Simulation summary

## shorted PbTiO3-based FeCAP (P4mm phase, (001) orientation) with Rh(001) electrodes, 17 cation planes thick, ending in PbO, fcc Rh strained to fit the film, abrupt single-domain model
r2SCAN+rVV10 results
remark: not checked against measurements
normal component of the zero-field polarisation for the structure at the film's mid-thickness: 91.0 μC/cm²
electric displacement at the centre of the film: 90.5 μC/cm²
out-of-plane strain at the film center relative to bulk with the same in-plane lattice parameters: 0.1 %
mean out-of-plane polar cation–anion displacement δz in the bulk crystal: 0.41 angstrom

## a shorted capacitor of polar (Pca21) Hf0.5Zr0.5O2 (001) on Ti-ended TiN(111) and under W(110), 8 cation planes thick, ordered alloy, rock-salt TiN and bcc W strained to fit the film, abrupt single-domain model, polarization counted from cubic fluorite, polarized toward the top interface
r2SCAN+rVV10 results
remark: not checked against measurements
out-of-plane zero-field polarization of the structure at the film center, relative to cubic fluorite: 63.1 μC/cm²
electric displacement at the centre of the film: 65.0 μC/cm²
out-of-plane strain at the film center relative to bulk with the same in-plane lattice parameters: -0.4 %
mean out-of-plane polar cation–anion displacement δz in the bulk crystal: 0.29 angstrom

## shorted BaTiO3-based FeCAP (P4mm phase, (001) orientation) with Pd(001) electrodes, 17 cation planes thick, ending in BaO, fcc Pd strained to fit the film, abrupt single-domain model
r2SCAN+rVV10 results
remark: not checked against measurements
normal component of the zero-field polarisation for the structure at the film's mid-thickness: 31.5 μC/cm²
electric displacement at the centre of the film: 31.0 μC/cm²
out-of-plane strain at the film center relative to bulk with the same in-plane lattice parameters: -0.2 %
mean out-of-plane polar cation–anion displacement δz in the bulk crystal: 0.14 angstrom

## a shorted capacitor of polar (Pca21) Hf0.5Zr0.5O2 (001) between W(110) electrodes, 8 cation planes thick, ordered alloy, bcc W strained to fit the film, abrupt single-domain model, polarization counted from cubic fluorite, with 1/2 N added for each outermost cation at its top interface, polarized toward the top interface
r2SCAN+rVV10 results
remark: not checked against measurements
out-of-plane zero-field polarization of the structure at the film center, relative to cubic fluorite: 58.0 μC/cm²
electric displacement at the centre of the film: 58.6 μC/cm²
out-of-plane strain at the film center relative to bulk with the same in-plane lattice parameters: -0.2 %
mean out-of-plane polar cation–anion displacement δz in the bulk crystal: 0.29 angstrom

## shorted BaTiO3-based FeCAP (P4mm phase, (001) orientation) with Fe(001) electrodes, 17 cation planes thick, ending in BaO, bcc Fe strained to fit the film, abrupt single-domain model
r2SCAN+rVV10 results
remark: not checked against measurements; carriers spilled into the film in r2SCAN+rVV10, so barriers and fields reflect a pinned band edge, not the interface
normal component of the zero-field polarisation for the structure at the film's mid-thickness: 24.6 μC/cm²

## a shorted capacitor of polar (Pca21) HfO2 (001) between IrAl(110) electrodes, 8 cation planes thick, CsCl-type IrAl strained to fit the film, abrupt single-domain model, polarization counted from cubic fluorite
r2SCAN+rVV10 results
remark: not checked against measurements
out-of-plane zero-field polarization of the structure at the film center, relative to cubic fluorite: 56.4 μC/cm²
out-of-plane strain at the film center relative to bulk with the same in-plane lattice parameters: -0.2 %
mean out-of-plane polar cation–anion displacement δz in the bulk crystal: 0.29 angstrom

## shorted BaTiO3-based FeCAP (P4mm phase, (001) orientation) with Ag(001) electrodes, 16 cation planes thick, ending in TiO2 below and BaO above, fcc Ag strained to fit the film, abrupt single-domain model, polarized toward the top interface, reached by spontaneous reversal from the opposite polarity
r2SCAN+rVV10 results
remark: not checked against measurements; carriers spilled into the film in r2SCAN+rVV10, so barriers and fields reflect a pinned band edge, not the interface
normal component of the zero-field polarisation for the structure at the film's mid-thickness: 34.0 μC/cm²
electric displacement at the centre of the film: 34.0 μC/cm²

## zero-bias junction of w-Al0.67Sc0.33N(0001) with Al-terminated IrAl(001) on both sides, 8 cation planes thick, ordered alloy with zigzag chains of the rarer cation, CsCl-type IrAl strained to fit the film, abrupt single-domain model
r2SCAN+rVV10 results
remark: not checked against measurements; the electrode is strained by up to 5.7%
out-of-plane zero-field polarization of the structure at the film center, relative to the layered hexagonal phase: 113.0 μC/cm²
electric displacement at the centre of the film: 116.6 μC/cm²
out-of-plane strain at the film center relative to bulk with the same in-plane lattice parameters: 0.8 %

## a shorted capacitor of tetragonal (P42/nmc) ZrO2 (100) between Si-ended CoSi2(001) electrodes, 8 cation planes thick, clamped to the polar phase's lattice, pseudocubic indices, fourfold axis in the plane along the polar phase's long axis, fluorite-type CoSi2 strained to fit the film, abrupt single-domain model
r2SCAN+rVV10 results
remark: not checked against measurements; the film's middle turned polar
out-of-plane zero-field polarization of the structure at the film center, relative to cubic fluorite: 0.0 μC/cm²
electric displacement at the centre of the film: 0.0 μC/cm²
out-of-plane strain at the film center relative to bulk with the same in-plane lattice parameters: -0.1 %

## ferroelectric o-phase (Pca21) Hf0.5Zr0.5O2 (111) layer between two grounded Ru (0001) contacts, 6 cation planes thick, ordered alloy, hcp Ru strained to fit the film, abrupt single-domain model, polarization counted from cubic fluorite, with 1 O added for each outermost cation at its top interface, polarized away from the top interface
r2SCAN+rVV10 results
remark: not checked against measurements
out-of-plane zero-field polarization of the structure at the film center, relative to cubic fluorite: 23.6 μC/cm²
electric displacement at the centre of the film: 21.7 μC/cm²
out-of-plane strain at the film center relative to bulk with the same in-plane lattice parameters: 0.2 %
mean out-of-plane polar cation–anion displacement δz in the bulk crystal: 0.17 angstrom

## Mo(110)/w-Al0.67Sc0.33N(0001)/Mo(110) capacitor in short circuit, 6 cation planes thick, ordered alloy with zigzag chains of the rarer cation, bcc Mo strained to fit the film, abrupt single-domain model
r2SCAN+rVV10 results
remark: not checked against measurements; the film is so thin that its interfaces distort its middle
out-of-plane zero-field polarization of the structure at the film center, relative to the layered hexagonal phase: 109.4 μC/cm²
electric displacement at the centre of the film: 111.5 μC/cm²
out-of-plane strain at the film center relative to bulk with the same in-plane lattice parameters: 0.5 %

## t-PbTiO3(001) (space group P4mm) between TiN(001) electrodes in short circuit, 17 cation planes thick, ending in TiO2, rock-salt TiN strained to fit the film, abrupt single-domain model
r2SCAN+rVV10 results
remark: not checked against measurements; the electrode is strained by up to 8.1%; carriers spilled into the film in r2SCAN+rVV10, so barriers and fields reflect a pinned band edge, not the interface
normal component of the zero-field polarisation for the structure at the film's mid-thickness: 79.6 μC/cm²

## a shorted capacitor of tetragonal (P4mm) BaTiO3 (001) between Pt(001) electrodes, 9 cation planes thick, ending in BaO, fcc Pt strained to fit the film, abrupt single-domain model
r2SCAN+rVV10 results
remark: not checked against measurements; the film is so thin that its interfaces distort its middle
normal component of the zero-field polarisation for the structure at the film's mid-thickness: 41.1 μC/cm²
electric displacement at the centre of the film: 41.9 μC/cm²
out-of-plane strain at the film center relative to bulk with the same in-plane lattice parameters: 0.8 %

## ferroelectric orthorhombic (Pca2_1) Hf0.5Zr0.5O2(001) sandwiched between CoSi2(110) electrodes under short-circuit conditions, 8 cation planes thick, ordered alloy, fluorite-type CoSi2 strained to fit the film, abrupt single-domain model, polarization counted from cubic fluorite
r2SCAN+rVV10 results
remark: not checked against measurements
out-of-plane zero-field polarization of the structure at the film center, relative to cubic fluorite: 60.1 μC/cm²
electric displacement at the centre of the film: 60.4 μC/cm²
out-of-plane strain at the film center relative to bulk with the same in-plane lattice parameters: -0.6 %
mean out-of-plane polar cation–anion displacement δz in the bulk crystal: 0.29 angstrom

## orthorhombic (Pca2_1) Hf0.5Zr0.5O2(001) ferroelectric capacitor with Zr-terminated ZrN(111) electrodes at zero bias, 8 cation planes thick, ordered alloy, rock-salt ZrN strained to fit the film, abrupt single-domain model, polarization counted from cubic fluorite
r2SCAN+rVV10 results
remark: not checked against measurements; the electrode is strained by up to 6.7%; a band edge is near the Fermi level in r2SCAN+rVV10, so carriers may spill into the film
out-of-plane zero-field polarization of the structure at the film center, relative to cubic fluorite: 46.7 μC/cm²
electric displacement at the centre of the film: 44.9 μC/cm²

## a shorted capacitor of polar (Pca21) ZrO2 (001) between RuAl(110) electrodes, 8 cation planes thick, CsCl-type RuAl strained to fit the film, abrupt single-domain model, polarization counted from cubic fluorite
r2SCAN+rVV10 results
remark: not checked against measurements
out-of-plane zero-field polarization of the structure at the film center, relative to cubic fluorite: 58.3 μC/cm²
electric displacement at the centre of the film: 58.8 μC/cm²
out-of-plane strain at the film center relative to bulk with the same in-plane lattice parameters: -0.3 %
mean out-of-plane polar cation–anion displacement δz in the bulk crystal: 0.29 angstrom

## a shorted capacitor of polar (Pca21) Hf0.5Zr0.5O2 (001) between Mo(110) electrodes, 8 cation planes thick, ordered alloy, bcc Mo strained to fit the film, abrupt single-domain model, polarization counted from cubic fluorite, with 1/2 N added for each outermost cation at its top interface, polarized toward the top interface
r2SCAN+rVV10 results
remark: not checked against measurements
out-of-plane zero-field polarization of the structure at the film center, relative to cubic fluorite: 55.3 μC/cm²
electric displacement at the centre of the film: 55.1 μC/cm²
out-of-plane strain at the film center relative to bulk with the same in-plane lattice parameters: -0.1 %
mean out-of-plane polar cation–anion displacement δz in the bulk crystal: 0.29 angstrom

## zero-bias junction of w-GaN(0001) with O-terminated RuO2(101) on both sides, 8 cation planes thick, rutile RuO2 strained to fit the film, single domain
r2SCAN+rVV10 results
remark: not checked against measurements; the electrode is strained by up to 5.2%; an electrode reconstructed; an interface reacted
out-of-plane zero-field polarization of the structure at the film center, relative to the layered hexagonal phase: 131.7 μC/cm²
electric displacement at the centre of the film: 129.4 μC/cm²
out-of-plane strain at the film center relative to bulk with the same in-plane lattice parameters: -0.3 %

## ferroelectric orthorhombic (Pca2_1) Hf0.5Zr0.5O2(001) sandwiched between CoAl(110) electrodes under short-circuit conditions, 8 cation planes thick, ordered alloy, CsCl-type CoAl strained to fit the film, abrupt single-domain model, polarization counted from cubic fluorite
r2SCAN+rVV10 results
remark: not checked against measurements; the electrode is strained by up to 6.9%
out-of-plane zero-field polarization of the structure at the film center, relative to cubic fluorite: 65.4 μC/cm²
out-of-plane strain at the film center relative to bulk with the same in-plane lattice parameters: -0.5 %

## P4mm PbTiO3(001) slab between two RuO2-terminated SrRuO3(001) electrodes held at the same potential, 17 cation planes thick, ending in PbO, cubic perovskite SrRuO3 strained to fit the film, abrupt single-domain model, with Ba in place of all the outermost cations at its top interface, polarized toward the top interface
r2SCAN+rVV10 results
remark: not checked against measurements; carriers spilled into the film in r2SCAN+rVV10, so barriers and fields reflect a pinned band edge, not the interface
normal component of the zero-field polarisation for the structure at the film's mid-thickness: 49.5 μC/cm²
electric displacement at the centre of the film: 46.9 μC/cm²

## a shorted capacitor of polar (Pca21) Hf0.5Zr0.5O2 (001) between N-ended NbN(111) electrodes, 8 cation planes thick, ordered alloy, rock-salt NbN strained to fit the film, abrupt single-domain model, polarization counted from cubic fluorite
r2SCAN+rVV10 results
remark: not checked against measurements; an electrode reconstructed
out-of-plane zero-field polarization of the structure at the film center, relative to cubic fluorite: 71.1 μC/cm²
electric displacement at the centre of the film: 74.9 μC/cm²
out-of-plane strain at the film center relative to bulk with the same in-plane lattice parameters: -0.9 %

## shorted capacitor of wurtzite Al0.67Sc0.33N (0001) on Ti-ended TiN(111) and under Al(111), 8 cation planes thick, ordered alloy with zigzag chains of the rarer cation, rock-salt TiN and fcc Al strained to fit the film, abrupt single-domain model, polarized toward the top interface
r2SCAN+rVV10 results
remark: not checked against measurements; the bottom electrode is strained by up to 5.6%
out-of-plane zero-field polarization of the structure at the film center, relative to the layered hexagonal phase: 108.9 μC/cm²
electric displacement at the centre of the film: 110.3 μC/cm²
out-of-plane strain at the film center relative to bulk with the same in-plane lattice parameters: 0.6 %